DFT results

## 2H-AlN, boron–yttrium defect pair (B_Al–Y_Al), charge +1, spin 1/2, about Cs symmetry, nucleus: Al with 4 N at 1.85 to 1.91 Å, 1.91 Å from the atom with the most spin, mean of 2 alike
HSE results
remark: the isotropic part lacks core polarization
smallest-magnitude principal value of the ²⁷Al hyperfine tensor: -22.8 MHz
intermediate-magnitude principal component of A(²⁷Al): -26.8 MHz
largest-magnitude principal component of A(²⁷Al): -27.6 MHz

## α-Al2O3 (R-3c), C on O's site next to interstitial Cu, charge 0, spin 1/2, about C1 symmetry, nucleus: Al with 5 O at 1.84 to 2.12 Å, 1 C at 1.93 Å and 1 Cu at 2.21 Å, 2.21 Å from the atom with the most spin
HSE results
remark: the isotropic part lacks core polarization
smallest-magnitude principal value of the ²⁷Al hyperfine tensor: 15.6 MHz
intermediate-magnitude principal component of A(²⁷Al): 16.4 MHz
largest-magnitude principal component of A(²⁷Al): 26.7 MHz